BSb, 2D slab, +2% biaxial strain in its plane | DFT-LDA | electron affinity χ 4.45 eV